Computed values

- rhombohedral Ca2Pd3Au [#166], neutral C interstitial, 24-atom cell: r2SCAN+rVV10+SOC mean density of states in a window of roughly ±0.4 eV centred on EF 0.366 states/eV per atom
- tetragonal TiVGe [#139]: HSE calculated band gap 0.00 eV
- cubic WMo3 [#225], Mn dopant on a Mo site (next to 8 Mo), 1 in 24: r²SCAN a-axis length 6.300 Å, average distance from the dopant site to its 8 nearest neighbors 2.742 Å
- trigonal Nb2W3Mo4 [#164], (11-20)-oriented surface, 4.5 Å film: HSEsol mean density of states in a window of roughly ±0.2 eV centred on EF 0.626 states/eV per atom
- rhombohedral Al5As3Sb2 [#160], (11-20)-oriented surface, 6.2 Å film: DFT-LDA VBM depth below vacuum 5.33 eV
- hexagonal Zr2NiZn3 [#194], (10-10)-oriented surface, 8.8 Å film: PET-OMat-S (machine-learned potential) γ_surf 1.36 J/m²
- trigonal Pb2Bi2S3Po2 [#164], neutral S monovacancy (next to 3 Bi and 3 Pb), 36-atom cell: r2SCAN+rVV10 average nearest-neighbor outward relaxation at the defect site -0.070 Å, maximum host-atom displacement 0.194 Å
- orthorhombic Cs2AgNbS4 [#70], (010)-oriented surface, 10.6 Å film: HSE calculated minimum direct energy gap 2.517 eV